DFT results

Q: What does BEEF-vdW on rev-vdW-DF2 geometries give for an ordered monolayer of the alcohol C8H18O (R-OH → RO* + ½ H2, R = octyl) on clean tantalum (110) surface (remark: not checked against measurements; a small difference, which magnifies errors)?
A: The reaction energy per additional molecule as coverage goes from 3.72 to 4.35 nm⁻² (negative if favourable) is -2.7 eV and the reaction energy per additional molecule as coverage goes from 4.35 to 5.21 nm⁻² (negative if favourable) is -1.0 eV.

Task: estimate the r²SCAN molecular dynamics result for the recoil ejection of O from the surface of bare monoclinic HfO2(-111) (kick 50° from the outward normal at a random open azimuth to the O atom, which has 2 O-Hf bonds to the surface and is outermost, 1.31 nm² cell at 0 K) (remark: not checked against measurements; a weaker kick sends it skimming sideways, and might free it in the end).
Answer: recoil energy threshold 16.1 eV and threshold recoil energy / frozen-atom removal energy 1.63

Q: What does r²SCAN+rVV10 give for rs-Al0.67Sc0.33N doped with 4.17 cation% Zn and 4.17 anion% O (0 GPa, Al30Sc16Zn2N46O2 quasirandom supercell, single configuration)?
A: The crystal volume per cation-sublattice site is 18.84 Å^3.

Q: What does PBEsol on r²SCAN geometries give for interstitial Ir in amorphous Ga2O3 (q = 0, ensemble mean over amorphous models, lowest-energy site in each) (remark: not checked against measurements; a learned potential made the glass; charge or spin leaves the guest in some cells)?
A: The formation energy in the Ir-rich limit (bulk Ir reference) is 2.94 eV and the solution energy (atomic Ir reference) is -5.43 eV.

Q: What does r²SCAN on HSE06 geometries give for Al on Y's site in cubic Y2O3 (space group Ia-3) (charge +1, spin 1/2, on the Y site with 6 O at a mean 2.28 Å, about C1 symmetry, nucleus: O with 3 Y at 2.23 to 2.34 Å, with the most spin) (remark: in a test radical the isotropic part was over 25% off the all-electron value)?
A: The isotropic part of the ¹⁷O hyperfine tensor is -82.0 MHz and the anisotropic part b of the ¹⁷O hyperfine interaction (A∥ = a_iso + 2b) is -106 MHz.

Q: What does r²SCAN+rVV10 give for one Ti atom adsorbed on 6% biaxially tensile-strained free-standing pristine monolayer h-BN (remark: this method missed its lab check)?
A: The binding energy at the most stable site, relative to the free atom (positive = bound) is 1.17 eV, the energy at the top of the pass-through barrier, relative to the atom far from the sheet is 1.86 eV, the energy relative to bulk Ti at its deepest site is 3.70 eV and the formation energy of the pass-through transition state, referenced to bulk Ti is 6.74 eV.

Task: estimate the HSE06 result for the Ti-C pair (Ti_Zr–C_O) in monoclinic zirconia (ground-state structure at each charge state q) (remark: its two charges lie on unlike sites or axes; not checked against measurements).
Answer: (+2/-2) charge transition level above the VBM at -1.5% hydrostatic volume change 3.275 eV, (+2/-2) charge transition level above the VBM at +1.5% hydrostatic volume change 3.229 eV, Fermi level above EV at which the stable charge state changes between +2 and -2, with -2% biaxial strain in the (001) plane 3.364 eV, Fermi level above EV at which the stable charge state changes between +2 and -2, with +2% biaxial strain in the (001) plane 3.198 eV, thermodynamic transition level ε(+2/-2) relative to the valence band maximum, uniaxial stress along [100] giving -1% strain 3.270 eV and thermodynamic transition level ε(+2/-2) relative to the valence band maximum, uniaxial stress along [100] giving +1% strain 3.222 eV

Task: estimate the PBE0-D3(BJ)//ωB97X-D3(BJ) result for the initial complex formed between GaClF2 and HCl in the gas phase before protolytic cleavage to GaCl2F and HF (in the singlet electronic state) (remark: not checked against measurements).
Answer: 298 K enthalpy referenced to the isolated reactants -40.1 kJ/mol